DFT-PBEsol gives C6H28N6S6Pb2 (space group P-1) (remark: doubtful) a mean electron effective mass of 3.99 electron masses.
MS0 predicts that rhombohedral CsMoBr6 (space group R-3m) (remark: doubtful) has a mean electron effective mass of 1.68 electron masses.
DFT-r2SCAN predicts that rhombohedral BiAlO3 (+2% biaxial strain in the (10-10) plane, other dimensions held) has a mean electron effective mass of 0.37 electron masses.
DFT (LDA) gives monoclinic Al2ZnSnN4 (space group Pm) a mean electron effective mass of 0.19 electron masses.
DFT-PBEsol predicts that Mg4SSe2Te (space group Pmm2) (at 2 GPa) has a mean electron effective mass of 0.21 electron masses.
DFT-r2SCAN predicts that tetragonal Ga7AsSb6 (space group I-4m2) has a mean electron effective mass of 0.02 electron masses.
rev-vdW-DF2 predicts that Sr2Pb4O4BrCl3 (space group P1) (-3% biaxial strain in the (001) plane, other dimensions held) has a mean electron effective mass of 0.53 electron masses.
DFT-PBEsol gives tetragonal Rb2PbBr2I2 (space group I4/mmm) a mean electron effective mass of 0.24 electron masses.